First-principles data

| Formula | Symmetry | Theory | Energy of mixing from Sr3SiO and Sr3GeO in the Pnma structure [meV/atom] |
|---|---|---|---|
| Sr₁₂SiGe₃O₄ | Pm | DFT-PBEsol | 0.007 |